Compound, Space group, System, Functional, Remark, Result
"TS2 of the aqueous Si(OSiH3)(OH)F-OSiH3 + H2O reaction assisted by H3PO4 (Si–O cleavage, cluster model of SiO2)", -, "3 further explicit waters, etchant at 1 mol/L, associative path; at this point: H transfer", B3LYP-D4/C-PCM, -, interatomic distance r(Si-O) for the bond to the departing group 1.756 Å; absolute value of the imaginary frequency 326 1/cm
β-Si3N4, P63/m, "Ge on Si's site next to a vacancy of N, charge -2, spin 1/2, on the N site with 3 Si at a mean 1.74 Å, about Cs symmetry, nucleus: N with 3 Si at 1.71 to 1.78 Å, 3.78 Å from the atom with the most spin, mean of 2 alike", DD-PBE0 on HSE06 geometries, -, ¹⁴N Fermi contact hyperfine constant 13.9 MHz; dipolar hyperfine coupling T of ¹⁴N (A∥ = A_iso + 2T) 1.48 MHz; ¹⁴N nuclear quadrupole coupling constant -2.22 MHz; Voronoi spin population of the atom 0.036 electrons
intralayer Pd interstitial in free-standing monolayer 2H-MoS2, -, -, rev-vdW-DF2, the same atoms are lower as another defect; not checked against measurements, neutral defect formation energy referenced to fcc Pd 6.83 eV
aqueous etch step in which HF2⁻ breaks the Si-N bond of Si(NH2)2-NH in silicon nitride modeled as the ring cluster Si(NH2)2NH(SiH2NH)2, -, "3 extra explicit H2O, [etchant] = 1 M, associative pathway", LC-ωPBE-D3(BJ)/SMD//B3LYP-D4, this method missed its lab check, "free energy of the pre-reaction complex with respect to the isolated reactants at 25 °C 17.4 kJ mol⁻¹; Gibbs free energy of the first transition state (Si-F bond formation) relative to the separated reactants at 25 °C 34.2 kJ mol⁻¹; relative Gibbs energy of intermediate 1 (adduct, 25 °C, separated reactants = 0) 4.8 kJ mol⁻¹; relative Gibbs energy of the adduct INT2 (25 °C, separated reactants as zero) 45.2 kJ mol⁻¹; Gibbs free energy change for forming the third intermediate (adduct) from the isolated reactants at 25 °C 18.7 kJ mol⁻¹; ΔG(TS4) vs. separated reactants (Si–N cleavage, 25 °C) 26.9 kJ mol⁻¹"